Formula; Space group; Method; Result
Ce2Cu2O2TeSe; No. 99; r²SCAN; "hole effective mass mh* in the (001) plane 10 mₑ; hole effective mass along [001] 28 mₑ"
La4Zr3O12; No. 1; r²SCAN; "effective mass of holes at 19° to the c-axis 4.7 mₑ; effective mass of holes at 19° to the bc-plane normal 11 mₑ; effective hole mass along a direction 5 degrees from the crystallographic b axis 18 mₑ"
Cs2Ag2PaTe4; No. 21; r2SCAN+rVV10; m*h,a 31 mₑ
C12H14O7; No. 4; r2SCAN+rVV10; m*h,a 7.6 mₑ
BaMg2F6; P4/mmm; r²SCAN; "hole effective mass mh* in the (001) plane 22 mₑ; hole effective mass along [001] 5.8 mₑ"
K3NpO4(OH)2; Pccn; r²SCAN; "effective hole mass parallel to b 4.3 mₑ; hole effective mass along [001] 5.3 mₑ; m*h,a 6.1 mₑ"
C4H5ClN2O4; No. 14; r2SCAN+rVV10; "effective hole mass along a direction tilted 10° from the normal to the a–b plane 12 mₑ; effective hole mass parallel to b 21 mₑ"
Ba3Ti2O7; No. 139; r²SCAN; "hole effective mass mh* in the (001) plane 4.0 mₑ; hole effective mass along [001] 7.0 mₑ"
Li2CrVO4; No. 10; r2SCAN+U; "effective hole mass along a direction 12° from the a axis 1.6 mₑ; effective hole mass parallel to b 4.3 mₑ; effective hole mass along a direction tilted 12° from the normal to the a–b plane 7.4 mₑ"
CaMnF5; No. 14; r2SCAN+U; "hole effective mass along [001] 2.7 mₑ; effective hole mass parallel to b 33 mₑ"
LaCuPI; No. 166; r2SCAN+rVV10; "hole effective mass mh* in the (001) plane 2.4 mₑ; hole effective mass along [001] 7.4 mₑ"
Cu17Mg7O24; No. 25; r²SCAN; "hole effective mass along [001] 1.5 mₑ; m*h,a 2.0 mₑ; effective hole mass parallel to b 5.0 mₑ"
MgMn3Te4; No. 115; r2SCAN+rVV10; "hole effective mass mh* in the (001) plane 3.6 mₑ; hole effective mass along [001] 3.2 mₑ"
KNaS; No. 62; r²SCAN; "m*h,a 2.5 mₑ; hole effective mass along [001] 3.8 mₑ; effective hole mass parallel to b 3.9 mₑ"
Na3HoEr2Te6; C2/m; r2SCAN+rVV10; "effective hole mass parallel to b 0.36 mₑ; m*h,a 0.36 mₑ; effective hole mass along the ab-plane normal 2.5 mₑ"
CH8GaN; No. 15; r2SCAN+rVV10; "effective hole mass along a direction 9° from the a axis 2.8 mₑ; effective hole mass along a direction tilted 9° from the normal to the a–b plane 3.4 mₑ; effective hole mass parallel to b 4.4 mₑ"